Q: What does DFT (r2SCAN) give for BaCa₃Zn₄ (space group No. 123) (remark: metallic, and in good metals electrons carry most of the heat)?
A: The bulk modulus divided by modulus of rigidity is 1.73, the P-wave velocity V_P is 3.72 km s⁻¹, the shear wave velocity is 2.12 km s⁻¹, the average acoustic velocity is 2.36 km s⁻¹, the Debye temp. is 235 K and the minimum lattice thermal conductivity is 0.49 W/(m K).